{"compound": "gaseous BCl2(NC4H8)", "system": "name: dichloro(pyrrolidino)borane", "method": "PBE0-D3(BJ)//ωB97X-D3(BJ)", "vertical ionization energy [eV]": 9.08}
{"compound": "gaseous SnCl3(OEt)", "system": "name: trichloro(ethoxo)tin", "method": "CCSD(T)//ωB97X-D3(BJ)", "remark": "not checked against measurements", "vertical ionization energy [eV]": 10.80, "vertical electron affinity [eV]": 0.81, "adiabatic electron affinity [eV]": 2.13, "anion vertical detachment energy [eV]": 3.44}